At the RPBE//rev-vdW-DF2 level, adsorbed CH<sub>3</sub>N(CH<sub>3</sub>)CH<sub>2</sub>CH<sub>2</sub> on Al-terminated Ni<sub>2</sub>Al<sub>3</sub>(10-11) (remark: the same calculation in rev-vdW-DF2 missed its lab check) shows a formation energy (against CH4(g), NH3(g) and H2(g)) of 3.56 eV.
At the r2SCAN with HSE06 band edges level, Sc on Al's site in zinc-blende AlP (F-43m) shows an only stable charge of 0.00 e.
At the DFT (r2SCAN) level, an In atom (bonded to 4 O; to 5 O without the defect; 2.41 Å from the defect) at an O vacancy holding one H (charge +1; as H on metal; the missing O was bonded to 2 In and 2 Zn; nearest metals Zn at 1.9 Å, Zn at 2.2 Å, In at 2.4 Å, In at 2.4 Å and Zn at 3.1 Å) in amorphous In-Zn-O with In:Zn = 1:3 (remark: not checked against measurements; a learned potential made the glass; without the cell's charged background, about 0.2 eV higher per unit of positive charge; with the core hole its sign may differ) shows an initial-state In 1s binding-energy shift (relative to its element's mean in the defect-free film) of 0.54 eV and an initial-state In 1s binding-energy shift (relative to the same atom without the defect) of 0.45 eV.
According to hybrid DFT (HSE06), interstitial-type H defect near the interface of an orthorhombic Hf<sub>0.5</sub>Zr<sub>0.5</sub>O<sub>2</sub>(100) layer on non-crystalline SiO<sub>2</sub> (6.2 Å deep on the o-Hf<sub>0.5</sub>Zr<sub>0.5</sub>O<sub>2</sub> side of interface 2, +1 charge state bonded to 1 O, -1 charge state bonded to 1×Hf + 1×Zr) (remark: one site in one model; a metastable level; the H stays a proton, with its electrons on the stack's own atoms; its depth differs with its charge; this method missed its lab check) has a transition level above valence band of orthorhombic Hf0.5Zr0.5O2 (+1/0) of 5.30 eV, a transition level below conduction band of orthorhombic Hf0.5Zr0.5O2 (+1/0) of 0.27 eV, a transition level above valence band of amorphous SiO2 (+1/0) of 5.66 eV and a transition level below conduction band of amorphous SiO2 (+1/0) of 1.81 eV.